Calculated properties

With PBEsol on rescaled r2SCAN geometries, we obtain for a pair of substitutional copper (replacing ruthenium) and interstitial hydrogen atoms in Ru (P6₃/mmc, hexagonal) (cell with 96 lattice sites, defect–defect distance 3.28 Å, 3 bridging host atoms, H 6-fold coordinated to Ru) (remark: not checked against measurements) a binding energy (positive for attraction) of 0.041 eV.
Calculations on a single C atom on free-standing graphene with a divacancy whose 4 edge carbons are substituted by N with RPBE-D3(0) on r2SCAN+rVV10 geometries (remark: barely checked against measurements) yield an E(host) + E(free atom) − E(host + atom) at the lowest-energy site of 5.18 eV and a change in adsorption energy from the pristine sheet to the deepest site, negative if more strongly bound of -4.05 eV.
With RPBE on r2SCAN+rVV10 geometries, we obtain for one Li atom on free-standing monolayer 1H-MoS2 with one S vacancy in the upper face, at 6% biaxial tension (remark: the same calculation in r2SCAN+rVV10 missed its lab check) a depth of the deepest binding site below the free-atom energy (positive if bound) of 2.87 eV, a transition-state energy for penetration relative to the free atom of -0.39 eV, a relative energy of the deepest site (zero: adatom on pristine sheet) of -0.63 eV and a relative energy of the pass-through transition state (zero: adatom on pristine sheet) of 1.85 eV.
With RPBE on rescaled r2SCAN geometries, we obtain for the N_i–N_i defect pair in Mo (Im3̄m, cubic) (2.49 Å pair in a 108-site cell, 4 Mo in the first shell of each N, 1 host atom common to both) (remark: not checked against measurements; the interaction reaches far, so further shells and periodic images may matter) a binding energy (positive for attraction) of -0.507 eV.
Calculations on the interstitial-interstitial H–O complex in Co (Fm3̄m, cubic) (pair at 5.00 Å in a cell of 108 lattice sites, no bridging host atoms, 6 Co in the first shell of H, 6 in that of O) with PBEsol on rescaled r2SCAN geometries (remark: not checked against measurements) yield a binding energy (positive for attraction) of -0.010 eV.
With HSE06+rVV10 on r2SCAN+rVV10 geometries, we obtain for Sr adatom on free-standing 1H-MoSe₂ monolayer with a MoSe_6 vacancy, one Mo removed with all six nearest Se (remark: the same calculation in r2SCAN+rVV10 missed its lab check; the empty opening is metastable) a depth of the deepest binding site below the free-atom energy (positive if bound) of 5.31 eV, a transition-state energy for penetration relative to the free atom of -4.99 eV, a relative energy of the deepest site (zero: adatom on pristine sheet) of -4.00 eV and a relative energy of the pass-through transition state (zero: adatom on pristine sheet) of -3.69 eV.